First-principles data

With SevenNet-l3i5 (machine-learned potential), we obtain for the Ta-Ti-Mo compound Ta2TiMo9 (Immm, no. 71) an enthalpy of formation of -0.15 eV atom⁻¹.
Calculations on Ca4Ir4Si3Ge (R3, no. 146) with MACE-MPA-0 (machine-learned potential) (remark: without LO-TO splitting) yield a highest phonon wavenumber at q = 0 (without LO–TO splitting) of 405 cm-1.
With HSE06 hybrid DFT, we obtain for Sr3MgO4 (strontium magnesium oxide) (Pm-3m, no. 221) an average volume per atom of 15.6 Å³/atom.
With HSE12s, we obtain for Cu4Hg2SiGeS8 (Amm2, no. 38) a calculated smallest direct gap of 1.539 eV.
With r2SCAN meta-GGA, we obtain for Ba2GaAgO4 (barium gallium silver oxide) (P4/mmm, no. 123) an average volume per atom of 16.5 Å³/atom.
Calculations on α-B (R-3m, no. 166) (uniaxially strained by +0.8% along [11-20]) with TASK yield a mh* (harmonic average over directions) of 0.241 m_0. Experiment gives unstrained B (β-rhombohedral, R-3m) a hole mass of 1.8 m_e.
With r2SCAN+rVV10, we obtain for Ge4Sb2S7 (R-3m) (-3% uniaxial strain along [1-100], other dimensions held) (remark: doubtful: the gap is so narrow that the bands may be inverted) a mh* (harmonic average over directions) of 0.408 m_0.
Calculations on ZrSeHBr (R3m, no. 160) with rev-vdW-DF2 yield an effective mass of electrons of 0.72 m_0.
With rVV10, we obtain for Hf5PbSe8 (hafnium lead selenide) (C2/m, no. 12) (ε_biax = -2% in the (100) plane) a calculated energy gap of 0.00 eV.
With r2SCAN meta-GGA, we obtain for CoCuO4 (cobalt copper oxide) (I4_1md, no. 109) an average DOS within approximately ±0.4 eV of the Fermi level of 0.526 states/eV per atom, a spin polarisation of the electronic states near the Fermi level of -42.92 % and a largest single-site spin moment (m_max) of 0.909 Bohr magnetons.
Calculations on K2PdS2 (Pbam) with OFR2 yield an average volume per atom of 23.8 Å³/atom.
Calculations on ordered YAs0.5P0.5 (P4/mmm, no. 123) with sX-LDA yield a calculated energy gap of 0.00 eV.
Calculations on α-SnSe (Pnma) (+6.75% shear strain between [100] and [001]) with rev-vdW-DF2 yield an effective mass of electrons of 0.16 m_0.
Calculations on the Os-In compound OsIn3 (P4_2/mnm, no. 136) with r2SCAN meta-GGA yield a ρ of 9.761 g/cm^3, an average nearest-neighbour interatomic distance of 2.674 Å, an a-axis length of 7.033 Å, a lattice parameter c of 7.356 Å and a ⟨d⟩ from the Os site to its 9 NNs of 2.779 Å.
Calculations on PbFe4As10O22 (P-1, no. 2) (+1% (001) biaxial strain, out-of-plane dimension fixed) with rVV10 (remark: not the ground state; without LO-TO splitting) yield a highest phonon wavenumber at q = 0 (without LO–TO splitting) of 724 cm-1.
Calculations on SrInAlS4 (strontium indium aluminum sulfide) (P4/nbm, no. 125) with GW (G₀W₀@r2SCAN) yield a calculated energy gap of 3.89 eV.